First-principles data

* Si0.5Ge0.5(100)-(2×1) surface, each dimer atom capped by one H, etch step (*Ge)2(*GeH)SiH + H(g) → (*Ge)2SiH2 + *GeH• (H• breaking the Si-Ge dimer bond, from the Si side), starting geometry around one Si atom: Si-H bond of 1.49 Å, Si-Ge bonds of 2.38, 2.39 and 2.44 Å, in a cell of 1.22 nm²: r2SCAN+rVV10 (remark: one random arrangement of the alloy) zero-point correction to the reaction energy (from the separated reactants to the product) 0.18 eV
* Si2N2O glass, reaction Si-O + NH3 → Si-NH2 + H-O of one molecule with one Si-O bond, scissile bond 1.67 Å, one site picked for low product energy, Si reaction center bound to 2 O and 2 N, departing O bound to 2 Si at 89° from the scissile bond: r2SCAN+rVV10 (remark: a learned potential made the glass; other bonds change too) zero-point correction to the reaction energy (from the free gas and the empty glass) 0.15 eV
* Si(001)-(2×1):Cl surface with SB steps of the rebonded type, bare only at the reaction site, reaction Cl* + H* → HCl(g) (recombinative desorption) at two neighbouring rebonded atoms at a step's foot (Si-Cl and Si-H), slab model with a 4.73 nm² lateral cell: r2SCAN+rVV10 zero-point correction to the reaction energy (to the separated products) -0.08 eV
* stepped 4H-SiC(000-1) surface with bilayer steps, H-terminated except at the reaction site, reaction Br* + H* → HBr(g) (recombinative desorption) at an atom of a step's edge and a top atom bonded to it (Si-Br and C-H), slab model with a 2.62 nm² lateral cell: r2SCAN+rVV10 zero-point correction to the reaction energy (to the separated products) -0.17 eV
* Al(111) with 5.4 Cl per nm² on its terrace, etch step *AlCl + *Cl → AlCl2(g) (the Al is an adatom, and takes Cl from the terrace), 1.10 nm² cell: r2SCAN+rVV10 (remark: another form of the site takes a further ligand with no barrier; the open-shell product is less sure) zero-point correction to the reaction energy (to the separated products) -0.02 eV
* amorphous Si3N4, reaction Si-N + HCl → Si-Cl + H-N of one molecule with one Si-N bond, at one 1.8 Å bond picked as typical, with the attacked Si bonded to 4 N, and the leaving N to 3 Si at angles of 100° and 135° to the bond: r2SCAN+rVV10 (remark: a learned potential made the glass; other bonds change too; the molecule splits at another bond first) zero-point correction to the reaction energy (from the free gas and the empty glass) 0.18 eV
* hydroxylated monoclinic HfO2(-111) slab with surface densities of 2.3 terminal OH, 2.3 bridging OH and 2.3 H2O per nm², etch step *Hf + *OH + HCl(g) → *Hf-Cl + H2O(g) (HCl turning OH into H2O), periodic surface cell, 1.31 nm² in area: r2SCAN+rVV10 zero-point correction to the reaction energy (from the separated reactants to the separated products) 0.03 eV
* amorphous SiO2 (OH/Si = 1/6, modeled as Si36O75H6), reaction Si-OH + NH3 → Si-NH2 + H2O of one molecule with one Si-OH bond, scissile bond 1.61 Å, one site picked for a low-lying TS, Si reaction center bound to 4 O, departing O bound to 1 H and 1 Si at 125° from the scissile bond: r2SCAN+rVV10 (remark: the glass is a bond-switching model) zero-point correction to the reaction energy (from the free gas and the empty glass, with the by-product removed to the gas) -0.04 eV
* hydroxylated tetragonal SrTiO3(001), SrO-ended, with 3.3 OH that bridge two Sr and 3.3 lattice OH per nm², etch step *Sr + *OH + HCl(g) → *Sr-Cl + H2O(g) (HCl turning OH into H2O, with its Cl going to Sr), 1.21 nm² cell: r2SCAN+rVV10 (remark: the surface is metastable, as it has a lower form) zero-point correction to the reaction energy (from the separated reactants to the separated products) 0.06 eV
* bare rutile TiO2(110), reaction Hf(NMe2)4 → Hf(NMe2)3* + NMe2* (dissociative adsorption), slab model with a 1.15 nm² lateral cell: r2SCAN+rVV10 (remark: sensitive to the slab's thickness) zero-point correction to the reaction energy (from the separated reactants to the product) -0.01 eV
* W(110) with 0.9 Br per nm² on its terrace, etch step *WBr2 + *Br → WBr3(g) (the W is an adatom, and takes Br from the terrace), 1.13 nm² cell: r2SCAN+rVV10 (remark: the open-shell product is less sure) zero-point correction to the reaction energy (to the separated products) -0.03 eV
* unpassivated Ir(111) surface, reaction F* + BF2* → BF3 (ligand's removal by a reducing agent's fragment; following BF3 → BF2* + F*; the grafted B is bonded to one Ir of the surface), slab model with a 1.02 nm² lateral cell: r2SCAN+rVV10 zero-point correction to the reaction energy (to the separated products) 0.03 eV
* otherwise clean Ge(001)-2×1 under −1.5% in-plane strain, reaction BH2* → BH* + H* (decomposition of an adsorbed fragment; the group's H moves to a surface Ge atom that is three or more bonds from its site, and its B atom bonds to a surface Ge atom that is two bonds from its site) at the two atoms of one dimer (Ge-BH2 and Ge-H), slab model with a 2.48 nm² lateral cell: r2SCAN+rVV10 (remark: a state with two lone dangling bonds may have a lower, spin-polarized form; the surface rearranged as it relaxed) zero-point correction to the reaction energy -0.03 eV
* unpassivated AlN(10-10) surface, etch step HCl(g) → Cl (on 1 Al) + H (on 1 N) (HCl splitting its H-Cl bond, starting over Al and N), simulation box with 0.93 nm² in-plane area: r2SCAN+rVV10 zero-point correction to the reaction energy (from the separated reactants to the product) 0.15 eV
* amorphous Zn2SiO4, reaction Zn-O + H2O → Zn-OH + H-O of one molecule with one Zn-O bond, at one 1.88 Å bond picked for a low transition state, with the attacked Zn bonded to 5 O, and the leaving O to 1 Si and 1 Zn at an angle of 145° to the bond: r2SCAN+rVV10 (remark: a learned potential made the glass; other bonds change too; the molecule falls apart with no barrier; includes a lasting rearrangement of the glass; includes a settling of the glass itself) zero-point correction to the reaction energy (from the free gas and the empty glass) 0.11 eV
* amorphous SiO2 bearing 1.4 free OH groups per nm², ligand transfer O* + Hhfac → O-H* + hfac*, which hands hfac to a top Si atom (originally bonded to 4 O), periodic surface cell, 1.45 nm² in area: r2SCAN+rVV10 (remark: one patch of a glass that a learned potential made; other bonds change too; the site is in a strained three-membered ring; the surface is metastable, as it has a lower form) zero-point correction to the reaction energy (from the separated reactants to the product) 0.03 eV